Relaxed structures from a DFT study of an extra C atom in amorphous Ti42C17N41

They can include metastable forms, forms that only their symmetry keeps from distorting, and reference structures, such as a clean host or a free molecule. Many lattices were held, and may come from another functional. Learned potentials proposed many of the starting structures, and made any amorphous part.

A cell of the glass after its guest was taken out (20 C, 50 N and 50 Ti atoms), relaxed in r2SCAN:
120
Lattice="10.9506 0.1776 0.0427 0.1774 10.6365 -0.1664 0.0452 -0.1648 11.0493" pbc="T T T"
Ti 6.353 2.119 0.258
N 10.864 3.182 0.342
N 10.539 0.614 0.478
N 2.395 0.991 0.482
N 6.831 6.127 0.674
N 0.476 8.404 0.688
N 8.614 8.974 0.667
Ti 4.231 10.148 0.658
N 4.3 4.133 0.909
Ti 8.007 4.494 0.976
N 5.863 8.824 1.089
Ti 9.185 2.016 1.167
N 1.216 5.884 1.21
Ti 3.748 2.293 1.313
Ti 0.937 1.832 1.539
N 4.05 6.775 1.624
Ti 10.051 9.875 1.573
N 5.255 0.965 1.674
Ti 10.734 4.715 1.66
N 7.148 2.812 1.877
Ti 2.876 5.017 1.914
Ti 7.725 7.458 1.913
Ti 7.165 10.284 1.947
Ti 5.535 5.495 2.059
N 9.27 6.253 2.133
Ti 11.073 7.329 2.374
N 3.561 9.825 2.453
N 8.798 0.647 2.612
N 9.27 3.605 2.64
C 2.448 3.011 2.704
C 6.75 3.812 2.744
Ti 4.701 8.214 2.796
C 1.288 3.792 2.889
N 6.612 6.559 3.328
N 7.619 8.986 3.316
N 10.636 9.053 3.348
Ti 1.802 9.296 3.297
N 0.582 1.006 3.373
Ti 4.451 0.645 3.544
C 3.353 2.289 3.52
N 4.018 4.989 3.59
Ti 8.197 5.143 3.598
Ti 7.845 2.019 3.715
C 0.665 4.801 3.732
C 1.776 7.287 3.792
Ti 10.546 3.128 4.051
C 3.092 7.794 4.137
C 6.655 9.578 4.09
C 6.559 0.368 4.192
C 0.931 6.182 4.173
Ti 5.083 3.447 4.26
Ti 10.129 0.115 4.491
C 6.011 1.577 4.658
N 5.616 8.828 4.653
Ti 1.911 1.171 4.924
Ti 3.215 5.966 4.991
N 9.249 1.881 5.083
N 1.363 9.969 5.101
Ti 6.428 6.884 5.283
Ti 0.32 8.086 5.333
C 9.032 4.707 5.54
N 3.696 0.398 5.613
C 7.647 5.096 5.593
C 0.842 2.713 5.718
Ti 3.855 9.13 5.674
Ti 10.987 5.214 5.886
N 4.761 6.359 6.092
N 4.813 3.556 6.187
N 10.079 9.758 6.168
Ti 5.055 1.602 6.44
N 2.086 5.227 6.636
N 0.804 1.667 6.734
Ti 9.83 2.659 6.839
N 10.423 7.024 6.789
N 7.372 7.809 6.845
N 1.877 8.386 7.008
Ti 0.833 10.243 7.139
Ti 6.649 3.961 7.151
Ti 8.593 6.157 7.164
N 6.597 0.789 7.417
Ti 1.547 3.432 7.495
Ti 3.891 4.765 7.458
Ti 9.314 8.683 7.544
N 4.651 8.929 7.463
C 6.867 2.042 7.625
Ti 6.565 9.587 7.719
N 10.803 4.289 7.833
Ti 1.33 6.687 7.805
Ti 5.298 7.03 7.882
N 8.261 4.502 8.336
N 9.586 1.552 8.498
N 5.552 4.995 8.509
Ti 3.089 8.803 8.541
N 3.049 3.372 8.729
N 1.913 -0.04 8.937
C 3.394 6.651 8.923
N 8.135 9.606 8.861
N 10.756 9.255 9.007
Ti 8.251 2.792 9.342
N 8.829 6.812 9.267
Ti 10.005 5.135 9.362
N 0.494 6.341 9.597
N 6.174 7.412 9.55
Ti 9.384 0.201 9.739
Ti 2.65 1.623 9.654
Ti 7.107 5.644 9.701
C 5.635 10.075 9.703
C 4.983 0.626 9.883
Ti 4.631 3.936 9.995
N 3.487 5.864 10.066
C 4.606 1.869 10.155
Ti 10.124 7.945 10.231
Ti 7.111 8.787 10.388
N 6.777 3.666 10.49
N 3.07 8.64 10.645
Ti 1.445 9.921 10.61
N 8.016 1.173 10.757
Ti 1.856 6.892 10.85
C 9.813 3.678 10.878
Ti 4.642 7.388 10.874

A cell of the glass after its guest was taken out (20 C, 50 N and 50 Ti atoms), relaxed in r2SCAN:
120
Lattice="10.9506 0.1776 0.0427 0.1774 10.6365 -0.1664 0.0452 -0.1648 11.0493" pbc="T T T"
Ti 6.327 1.973 0.26
N 10.792 3.159 0.362
Ti 4.351 10.412 0.377
N 10.547 0.582 0.508
N 2.381 1.041 0.464
N 6.768 6.112 0.657
N 0.534 8.4 0.704
N 8.604 8.963 0.674
N 4.173 4.238 0.946
Ti 7.918 4.443 0.956
N 1.144 5.802 1.104
N 5.824 8.88 1.091
Ti 9.154 1.974 1.183
Ti 3.736 2.374 1.379
Ti 0.923 1.85 1.534
N 4.018 6.844 1.611
Ti 10.063 9.837 1.579
Ti 10.667 4.686 1.665
N 5.278 0.98 1.773
N 7.129 2.752 1.866
Ti 7.713 7.416 1.888
Ti 7.179 10.257 2.026
Ti 2.776 5.177 2.071
Ti 5.472 5.495 2.096
N 9.24 6.231 2.129
Ti 0.171 7.098 2.33
N 3.506 9.866 2.357
N 8.81 0.608 2.65
N 9.218 3.555 2.657
C 6.697 3.751 2.716
Ti 4.641 8.351 2.705
C 2.416 3.05 2.757
C 1.213 3.757 2.904
Ti 1.813 9.398 3.224
N 0.58 0.986 3.341
N 6.651 6.505 3.322
N 10.74 9.005 3.338
N 7.618 8.94 3.354
Ti 4.423 0.645 3.546
C 1.96 6.952 3.498
C 3.33 2.307 3.556
Ti 8.18 5.106 3.59
Ti 7.832 1.983 3.741
C 0.552 4.797 3.691
N 4.097 5.004 3.66
Ti 10.498 3.123 4.081
C 6.626 9.538 4.104
C 6.542 0.326 4.249
C 0.934 6.127 4.202
C 2.812 7.895 4.224
Ti 5.11 3.421 4.312
Ti 10.124 0.097 4.487
N 5.544 8.778 4.577
C 5.996 1.538 4.693
Ti 1.908 1.204 4.93
Ti 3.175 5.982 4.986
N 9.256 1.84 5.122
N 1.291 10.073 5.096
Ti 6.428 6.87 5.268
Ti 0.483 8.095 5.36
C 9.042 4.676 5.536
N 3.675 0.362 5.628
C 7.652 5.068 5.597
C 0.834 2.742 5.734
Ti 3.809 9.08 5.679
Ti 11.035 5.209 5.881
N 4.758 6.412 6.104
N 4.845 3.539 6.242
N 10.121 9.696 6.16
Ti 5.032 1.554 6.519
N 2.137 5.242 6.67
N 0.85 1.722 6.773
N 10.487 7.015 6.773
N 7.391 7.778 6.828
Ti 9.838 2.677 6.876
N 1.897 8.432 6.996
Ti 8.636 6.121 7.143
Ti 0.818 10.269 7.117
Ti 6.681 3.93 7.154
N 6.679 0.763 7.364
Ti 1.6 3.465 7.508
Ti 3.964 4.802 7.479
Ti 9.351 8.639 7.538
N 4.674 8.963 7.466
C 6.926 2.013 7.589
Ti 6.604 9.585 7.731
Ti 1.346 6.711 7.82
N 10.849 4.298 7.855
Ti 5.335 7.081 7.892
N 8.29 4.47 8.354
N 9.621 1.531 8.495
N 5.6 5.033 8.525
Ti 3.104 8.855 8.544
N 3.138 3.354 8.7
N 8.191 9.579 8.834
C 3.439 6.706 8.911
N 1.788 -0.078 8.956
N 10.75 9.189 9.021
N 8.891 6.751 9.219
Ti 8.249 2.748 9.359
Ti 10.036 5.106 9.382
C 4.641 0.719 9.531
Ti 2.797 1.529 9.524
N 6.252 7.534 9.55
N 0.529 6.333 9.598
Ti 9.423 0.169 9.729
Ti 7.122 5.688 9.691
C 5.66 10.306 9.655
N 3.542 5.926 10.041
Ti 4.665 3.949 10.096
Ti 10.12 7.915 10.244
C 4.548 1.848 10.434
Ti 7.036 9.041 10.41
N 6.734 3.603 10.492
N 3.111 8.683 10.632
Ti 1.486 9.938 10.63
N 8.043 1.108 10.739
C 9.737 3.642 10.888
Ti 1.899 6.886 10.854
Ti 4.699 7.452 10.883

A cell of the glass with one added C atom (21 C, 50 N and 50 Ti atoms), relaxed in r2SCAN:
121
Lattice="11.472 -0.1174 -0.0267 -0.1136 10.5788 -0.0063 -0.0261 -0.0062 10.5821" pbc="T T T"
Ti 2.185 4.346 -0.008
Ti 10.593 0.896 0.13
Ti 2.36 7.374 0.164
N 6.503 6.043 0.488
N 6.401 9.111 0.513
N 8.606 0.172 0.791
N 0.897 0.853 0.837
N 3.822 3.449 0.831
Ti 11.127 6.026 0.758
N 9.101 5.002 0.955
N 6.298 2.149 1.054
N 9.969 7.59 1.115
N 10.174 2.385 1.428
Ti 5.278 7.547 1.375
C 4.291 0.105 1.545
Ti 6.652 0.2 1.531
N 3.592 6.196 1.476
Ti 5.198 4.852 1.56
Ti 8.648 8.857 1.747
N 1.369 3.92 1.825
N 1.161 6.922 1.81
Ti 2.015 10.286 1.895
C 3.969 9.31 2.04
C 5.527 2.241 2.156
Ti 7.802 5.97 2.172
Ti 0.63 2.242 2.37
C 4.61 1.178 2.512
Ti 9.269 0.956 2.637
Ti 3.166 3.314 2.704
Ti 9.817 3.943 2.715
C 3.342 5.524 2.668
Ti 11.167 7.855 2.811
N 5.635 3.388 2.921
N 10.002 9.663 2.889
N 5.902 6.134 2.957
Ti 2.693 7.514 2.974
N 10.736 5.806 3.085
C 4.604 8.662 3.173
C 2.244 1.446 3.284
N 8.201 7.52 3.301
N 1.285 9.174 3.289
Ti 1.141 5.168 3.418
C 7.345 10.29 3.365
C 3.639 1.403 3.684
N 8.308 4.833 3.759
N 8.877 2.365 3.958
N 11.405 3.335 3.996
Ti 6.293 7.772 4.12
Ti 4.614 5.302 4.333
Ti 11.316 10.204 4.302
Ti 5.245 -0.031 4.433
Ti 7.018 3.473 4.369
Ti 9.394 6.262 4.51
C 3.987 8.426 4.533
N 1.734 6.699 4.624
Ti 8.846 8.968 4.571
C 6.956 9.699 4.648
C 2.874 4.085 4.835
N 10.918 8.147 4.884
N 6.178 1.7 4.958
Ti 7.937 1.043 5.129
Ti 1.22 2.39 5.207
C 4.416 7.104 5.305
Ti 1.598 8.493 5.27
Ti 4.485 2.423 5.537
Ti 9.968 3.373 5.49
N 5.733 4.261 5.58
N 9.817 -0.042 5.678
N 1.209 0.147 5.78
N 5.71 7.252 5.941
N 10.353 5.323 5.997
N 8.633 7.541 6.112
C 2.632 3.73 6.214
N 4.529 0.214 6.283
N 8.161 3.054 6.424
Ti 2.535 5.94 6.401
N 11.242 2.399 6.567
Ti 4.481 8.741 6.629
C 9.151 0.41 6.723
C 2.708 2.399 6.721
Ti 10.533 7.54 6.724
Ti 2.668 0.423 7.014
C 11.071 5.319 7.068
Ti 11.176 0.39 7.231
Ti 6.689 4.057 7.235
N 1.395 7.614 7.173
C 2.561 8.423 7.215
Ti 7.116 7.484 7.36
Ti 5.509 0.571 7.946
N 5.425 2.744 7.88
N 3.793 5.633 7.967
N 6.017 9.141 7.991
N 10.71 9.055 7.981
Ti 8.639 1.888 8.056
N 6.572 5.768 8.23
Ti 3.556 3.567 8.278
Ti 0.318 3.249 8.397
N 1.285 0.393 8.461
Ti 0.693 6.015 8.644
Ti 1.103 8.954 8.734
C 2.656 5.639 8.766
N 7.163 0.947 9.011
N 4.039 0.531 9.09
N 10.37 1.924 9.086
N 8.281 7.589 9.067
N 7.987 3.641 9.253
N 2.007 2.832 9.379
Ti 4.971 5.925 9.513
Ti 7.29 9.512 9.456
Ti 6.382 2.61 9.732
Ti 7.856 5.732 9.766
Ti 9.938 8.269 9.788
Ti 2.264 0.939 9.921
N -0.037 4.592 9.941
N 0.36 7.464 9.888
N 4.293 7.6 10.122
C 4.408 3.92 10.304
Ti 4.25 9.557 10.339
Ti 9.752 3.551 10.397
C 9.103 9.934 10.449
N 2.221 9.363 10.45

A cell of the glass after its guest was taken out (20 C, 50 N and 50 Ti atoms), relaxed in r2SCAN:
120
Lattice="11.472 -0.1174 -0.0267 -0.1136 10.5788 -0.0063 -0.0261 -0.0062 10.5821" pbc="T T T"
Ti 2.186 4.321 0.016
Ti 10.577 0.883 0.159
Ti 2.34 7.376 0.206
N 6.343 9.119 0.425
N 6.47 6.046 0.515
N 8.597 0.159 0.819
N 0.89 0.87 0.839
Ti 11.131 6.02 0.8
N 3.821 3.48 0.888
N 6.316 2.043 0.978
N 9.086 5.01 0.977
N 9.993 7.599 1.131
Ti 5.278 7.563 1.347
N 10.167 2.389 1.45
C 4.216 0.131 1.456
Ti 6.63 0.139 1.529
Ti 5.176 4.898 1.645
N 3.619 6.253 1.582
Ti 8.686 8.865 1.774
N 1.383 3.968 1.868
N 1.162 6.923 1.857
C 3.923 9.307 1.901
Ti 1.987 10.299 1.881
C 5.551 2.196 2.067
Ti 7.793 5.994 2.199
Ti 0.648 2.273 2.385
C 4.618 1.159 2.451
Ti 9.262 0.969 2.652
Ti 9.811 3.949 2.744
N 5.697 3.336 2.814
Ti 3.17 3.406 2.78
C 3.392 5.583 2.796
Ti 11.178 7.87 2.837
N 10.021 9.68 2.904
N 5.888 6.196 3.025
Ti 2.723 7.571 2.997
N 10.731 5.82 3.113
C 4.596 8.791 3.089
C 2.272 1.486 3.271
N 8.222 7.546 3.314
N 1.29 9.188 3.297
Ti 1.131 5.214 3.446
C 7.353 10.3 3.389
C 3.671 1.439 3.634
N 8.3 4.865 3.766
N 8.859 2.408 3.955
N 11.412 3.339 4.023
Ti 6.275 7.848 4.093
Ti 6.969 3.517 4.284
Ti 11.318 10.211 4.327
Ti 5.275 0.03 4.385
C 3.987 8.686 4.396
Ti 9.378 6.283 4.527
Ti 4.624 5.659 4.625
Ti 8.852 8.987 4.593
N 1.793 6.689 4.676
C 6.976 9.748 4.697
N 6.191 1.762 4.949
C 2.943 4.146 4.929
N 10.933 8.146 4.898
Ti 7.945 1.101 5.15
Ti 1.205 2.361 5.239
Ti 1.633 8.503 5.274
Ti 4.482 2.49 5.491
Ti 9.977 3.38 5.512
N 5.708 4.286 5.53
N 9.846 -0.01 5.655
N 1.226 0.12 5.794
N 5.703 7.079 5.807
N 10.371 5.323 6.003
N 8.653 7.542 6.119
N 4.563 0.178 6.245
C 2.588 3.684 6.26
Ti 4.513 8.615 6.403
N 8.178 3.058 6.46
Ti 2.339 5.827 6.5
N 11.245 2.387 6.595
C 9.176 0.413 6.712
C 2.746 2.343 6.708
Ti 10.544 7.538 6.722
Ti 2.728 0.379 7.015
C 11.11 5.317 7.065
C 2.648 8.353 7.139
Ti 11.199 0.366 7.23
Ti 6.663 4.045 7.204
N 1.431 7.634 7.211
Ti 7.069 7.418 7.277
Ti 5.526 0.474 7.875
N 5.418 2.736 7.869
N 6.028 9.052 7.881
Ti 8.665 1.875 8.046
N 3.731 5.579 7.962
N 10.709 9.034 7.999
N 6.535 5.731 8.233
Ti 3.545 3.512 8.297
N 1.302 0.357 8.445
Ti 0.314 3.23 8.434
Ti 0.661 5.982 8.694
Ti 1.101 8.926 8.722
C 2.625 5.589 8.815
N 7.179 0.893 8.947
N 4.026 0.472 8.998
N 10.371 1.91 9.122
N 8.286 7.546 9.066
N 7.981 3.624 9.275
N 2.007 2.797 9.403
Ti 7.281 9.44 9.384
Ti 4.926 5.885 9.504
Ti 6.396 2.554 9.678
Ti 7.823 5.724 9.774
Ti 9.925 8.261 9.801
Ti 2.283 0.894 9.909
N 0.356 7.455 9.906
N -0.052 4.574 9.972
N 4.258 7.562 10.114
Ti 4.243 9.523 10.286
Ti 9.73 3.547 10.424
C 4.414 3.923 10.354
N 2.196 9.348 10.432
C 9.061 9.924 10.449

A cell of the glass with one added C atom (21 C, 50 N and 50 Ti atoms), relaxed in r2SCAN:
121
Lattice="11.472 -0.1174 -0.0267 -0.1136 10.5788 -0.0063 -0.0261 -0.0062 10.5821" pbc="T T T"
Ti 2.196 4.32 0.029
Ti 10.56 0.88 0.169
Ti 2.324 7.396 0.24
N 6.342 9.124 0.403
N 6.45 6.038 0.527
Ti 11.16 5.97 0.848
N 8.665 0.135 0.9
N 0.868 0.821 0.883
N 6.394 1.999 0.946
N 3.816 3.456 0.898
N 9.09 5.004 1.012
N 9.998 7.56 1.127
Ti 5.273 7.555 1.33
C 4.2 0.134 1.423
Ti 6.639 0.107 1.547
N 10.172 2.404 1.46
N 3.602 6.257 1.554
Ti 5.16 4.886 1.651
Ti 8.693 8.819 1.781
N 1.331 4.028 1.863
N 1.176 6.948 1.895
C 3.918 9.31 1.88
Ti 1.969 10.267 1.942
C 5.619 2.178 2.014
Ti 7.758 5.936 2.228
Ti 0.697 2.231 2.341
C 4.696 1.136 2.412
N 5.762 3.326 2.739
C 3.381 5.582 2.746
Ti 9.466 0.955 2.8
Ti 3.144 3.423 2.783
Ti 9.83 3.952 2.775
Ti 11.174 7.82 2.867
N 5.825 6.182 3.044
Ti 2.751 7.598 3.01
N 9.98 9.502 2.983
N 10.737 5.827 3.096
C 4.61 8.813 3.06
C 2.381 1.479 3.2
N 8.158 7.498 3.282
N 1.286 9.141 3.398
C 7.361 10.302 3.394
Ti 1.151 5.208 3.458
C 3.757 1.472 3.569
N 11.174 1.149 3.735
N 8.292 4.838 3.793
N 8.846 2.414 3.993
N 11.42 3.564 4.11
Ti 6.183 7.781 4.149
Ti 6.916 3.523 4.279
Ti 5.292 0.047 4.361
C 4.026 8.736 4.384
Ti 11.245 10.068 4.503
Ti 4.36 5.675 4.615
Ti 9.375 6.252 4.554
Ti 8.763 8.904 4.587
C 6.946 9.718 4.675
N 2.142 6.639 4.769
C 2.831 4.021 4.897
N 6.189 1.774 4.969
N 10.931 7.942 4.962
Ti 1.06 2.214 5.111
Ti 7.922 1.071 5.152
Ti 1.733 8.459 5.36
Ti 4.422 2.42 5.499
N 5.602 4.293 5.477
Ti 9.958 3.405 5.55
C 9.599 10.396 5.836
N 1.192 0.019 5.874
N 5.609 7.09 5.873
N 10.341 5.348 6.056
N 8.536 7.468 6.091
N 4.534 0.251 6.234
C 2.562 3.62 6.258
Ti 4.577 8.73 6.428
N 8.136 3.13 6.503
N 11.177 2.351 6.615
Ti 2.221 5.691 6.566
C 2.588 2.286 6.686
C 9.073 0.429 6.82
Ti 10.387 7.499 6.758
Ti 2.693 0.335 7.078
Ti 6.547 4.088 7.133
C 11.173 5.362 7.059
C 2.731 8.556 7.245
Ti 11.134 0.336 7.341
Ti 7.012 7.402 7.316
N 1.64 7.65 7.285
N 5.373 2.742 7.843
Ti 5.512 0.564 7.878
N 3.684 5.566 7.931
N 6.026 9.112 7.885
N 10.728 8.983 8.046
Ti 8.622 1.984 8.081
Ti 3.484 3.459 8.27
N 6.485 5.716 8.263
Ti 0.298 3.204 8.44
N 1.275 0.367 8.525
Ti 0.647 5.984 8.737
Ti 1.113 8.927 8.739
C 2.607 5.524 8.814
N 4.022 0.521 9.012
N 7.174 0.947 8.969
N 8.28 7.544 9.047
N 10.34 1.915 9.147
N 7.979 3.66 9.341
N 1.976 2.78 9.442
Ti 7.291 9.478 9.376
Ti 4.874 5.857 9.503
Ti 6.372 2.612 9.68
Ti 7.799 5.722 9.794
Ti 9.925 8.24 9.825
N 0.382 7.456 9.946
Ti 2.29 0.891 9.967
N -0.067 4.572 9.956
N 4.244 7.551 10.102
Ti 4.246 9.518 10.252
C 4.417 3.886 10.358
N 2.214 9.349 10.447
Ti 9.719 3.551 10.453
C 9.074 9.905 10.486

A cell of the glass after its guest was taken out (20 C, 50 N and 50 Ti atoms), relaxed in r2SCAN:
120
Lattice="11.472 -0.1174 -0.0267 -0.1136 10.5788 -0.0063 -0.0261 -0.0062 10.5821" pbc="T T T"
Ti 2.158 4.287 0.03
C 9.046 9.893 -0.024
Ti 10.508 0.871 0.178
Ti 2.347 7.336 0.221
N 6.265 9.167 0.351
N 6.493 6.06 0.532
N 0.846 0.824 0.836
Ti 11.131 5.975 0.8
N 6.377 1.933 0.926
N 3.828 3.496 0.93
N 8.613 0.132 0.959
N 9.108 4.998 1.001
N 9.908 7.52 1.202
Ti 5.314 7.58 1.341
C 4.2 0.142 1.42
N 10.155 2.422 1.453
Ti 6.585 0.06 1.606
N 3.642 6.283 1.605
Ti 5.206 4.918 1.687
Ti 2.011 10.236 1.818
N 1.324 3.999 1.879
N 1.149 6.914 1.87
Ti 8.689 8.882 1.924
C 3.934 9.311 1.877
C 5.625 2.169 1.997
Ti 7.871 6.09 2.192
Ti 0.689 2.188 2.308
C 4.682 1.148 2.423
N 5.831 3.324 2.695
Ti 9.438 1.013 2.812
Ti 3.1 3.464 2.777
Ti 9.796 3.986 2.789
C 3.424 5.598 2.814
Ti 11.155 7.786 2.857
N 5.927 6.246 3.031
Ti 2.745 7.579 3.007
N 10.022 9.583 3.037
C 4.623 8.835 3.069
C 2.354 1.47 3.223
N 10.685 5.866 3.2
N 1.338 9.128 3.278
Ti 1.1 5.235 3.481
N 8.276 7.601 3.48
C 7.38 10.273 3.478
C 3.738 1.484 3.571
N 11.1 1.298 3.772
N 8.273 4.927 3.764
N 8.791 2.487 3.963
Ti 6.338 7.922 4.07
Ti 6.944 3.542 4.241
N 11.388 3.663 4.207
Ti 0.045 10.277 4.189
Ti 5.307 0.065 4.397
C 4.029 8.686 4.374
Ti 4.659 5.726 4.646
Ti 9.312 6.312 4.607
N 1.791 6.689 4.684
C 6.975 9.781 4.8
C 2.855 4.135 4.939
Ti 8.91 9.081 4.853
N 6.155 1.814 4.953
N 10.927 8.155 5.026
Ti 1.063 2.312 5.114
Ti 7.912 1.133 5.195
Ti 1.593 8.43 5.337
Ti 4.411 2.461 5.476
N 5.657 4.301 5.498
Ti 9.953 3.323 5.57
N 1.121 0.009 5.833
N 5.729 7.108 5.794
N 10.247 5.302 6.133
N 4.477 0.21 6.222
N 8.655 7.538 6.22
C 2.616 3.684 6.276
Ti 4.495 8.601 6.39
C 9.16 0.287 6.545
N 8.126 3.05 6.504
Ti 2.415 5.839 6.536
N 11.196 2.299 6.625
C 2.575 2.328 6.674
Ti 10.541 7.461 6.811
Ti 2.659 0.377 7.024
C 11.03 5.241 7.14
Ti 11.086 0.17 7.194
Ti 6.598 4.04 7.18
C 2.632 8.286 7.164
Ti 7.038 7.416 7.303
N 1.402 7.58 7.254
Ti 5.477 0.476 7.838
Ti 8.702 1.757 7.916
N 5.375 2.719 7.874
N 5.961 9.062 7.888
N 3.758 5.556 7.993
N 10.671 8.966 8.076
N 6.533 5.721 8.233
Ti 3.505 3.484 8.277
Ti 0.291 3.099 8.426
N 1.211 0.335 8.458
Ti 0.684 5.929 8.712
C 2.647 5.559 8.847
Ti 1.076 8.881 8.769
N 3.955 0.443 8.944
N 7.194 0.877 8.877
N 10.297 1.868 9.142
N 8.243 7.568 9.099
N 7.957 3.638 9.321
N 2 2.76 9.431
Ti 7.261 9.449 9.358
Ti 4.92 5.857 9.539
Ti 6.443 2.53 9.648
Ti 7.806 5.716 9.777
Ti 2.241 0.862 9.893
N 0.32 7.392 9.934
Ti 9.869 8.238 9.884
N -0.046 4.517 9.973
N 4.249 7.542 10.115
Ti 4.249 9.51 10.251
Ti 9.709 3.538 10.432
C 4.418 3.925 10.398
N 2.164 9.313 10.445
